First-principles data

Calculations on the (11-20) Ga2 N1 P1 surface in No. 156 (7.0 Å film) with GGA-PBEsol yield an ionization potential of 5.33 eV.

With r²SCAN, we obtain for a slab model of the (100) surface of Mo1 Si4 W1 (about 8 Å thick ({001} on the underlying tetragonal axes)) a density of states within about 0.2 eV of the Fermi level of 0.415 states/eV per atom.